Computed values

With rev-vdW-DF2, we obtain for solid Fe(C15H19)2 (C15H19 has SMILES CC(C)c1c[c-](C(C)C)c2ccccc12) (molecular crystal, sp. gr. P21/c, Z(primitive) = 4) a density of 1.293 g/cm³ and a lattice constant along the unique axis of 9.709 Å.